First-principles data

Compound & Symmetry & System & Functional & Remark & Electron band mass [m_e] & measured \\
\hline
ordered BeHg0.5Zn0.5Te0.5Se1.5 & Cm & +1.6% biaxial strain in the (001) plane, other dimensions held & r2SCAN meta-GGA & - & 0.14 & - \\
BeP2 & P2_1/c & +1% biaxial strain in the (010) plane & DFT (PBEsol) & doubtful & 0.47 & - \\
TiS3 & P21/m & +4.5% shear strain between [010] and [001] & rev-vdW-DF2 & doubtful: the gap is so narrow that the bands may be inverted & 0.85 & - \\
ordered Al0.8Ga0.2N & I-4m2 & - & DFT (PBEsol) & - & 0.38 & - \\
MgHg2F6 & P-31m & - & mTASK & - & 0.62 & - \\
Cd5HgS3Te3 & Cm & +1.6% biaxial strain in the (001) plane & DFT (PBEsol) & doubtful: the gap is so narrow that the bands may be inverted & 0.05 & - \\
brookite O2Ti & Pbca & - & WC & - & 1.28 & O2Ti (anatase, I41/amd): electron mass = 1 m_e (smallest effective mass, slightly oxygen-deficient) \\
NbO4Tl3 & I-42m & - & r2SCAN meta-GGA & - & 0.83 & - \\